ordered Hf0.5Ti0.5Al2 (space group F-43m), neutral Ti_Hf defect, periodic cell with 48 atoms / DFT-PBEsol / DOS near EF (about ±0.4 eV): 0.450 states/eV per atom
CdBe2HgTe4 (space group I-42m) / DFT-PBEsol / V/N: 28 Å³/atom
MgHf2C (space group R3m), (11-20) facet, 4.9 Å thick film / BEEF-vdW / workfunction: 3.6 eV
YScAgCu, (110) surface slab, around 10 Å in thickness / DFT (r2SCAN) / DOS near EF (about ±0.2 eV): 0.873 states/eV per atom
Ca3InN3 (space group P6_3/m), (0001) facet, 5.0 Å thick film / hybrid DFT (HSE06) / computed band gap: 1.9 eV
BaNiO2, (100) surface slab, around 14 Å in thickness / HISS / computed minimum direct energy gap: 2.118 eV
Pt7Au2 (space group P-31m), (0001) facet, 6.9 Å thick film / TM (remark: doubtful: it includes the strain energy of another functional's geometry) / surface energy σ: 2.1 J/m2
WTi2VC4 (space group R-3m), neutral antisite vanadium on the W sublattice, periodic cell with 32 atoms / TM / DOS near EF (about ±0.4 eV): 0.384 states/eV per atom